Formula  Space group  System  Theory  Remark  Valence band maximum below the vacuum level [eV]
Ta2O5  Pmmn  (010) surface, 19.5 Å film  PBE  -  5.3
Cd3SSeTe  Imm2  (100) surface, 6.6 Å film  PBEsol  -  5.4
iron monosilicide  -  (001) thin film, about 9 Å thick, with Pd for the outermost Fe  PBEsol  doubtful  4.6
GaAlInP₃(112̄0)  P3m1, #156  5.9 Å film  PBEsol  -  5.5